{"compound": "4H-SiC", "space_group": "P63mc", "system": "B on Si's site next to F on C's site, 4H polytype, charge +1, spin 1/2, on the hexagonal site of Si and the quasi-cubic site of C, about C1 symmetry, nucleus: F with 2 Si at 1.83 to 1.85 Å, part of the defect, 2.57 Å from the atom with the most spin", "method": "r²SCAN on HSE06 geometries", "remark": "this charge is never the stable one", "local spin population from Voronoi analysis [electrons]": 0.104}